Computed values

ordered YTa0.5Nb0.5O4 (space group P2, No. 3), P = 4 GPa | HSE06@PBE | calculated energy band gap: 5.56 eV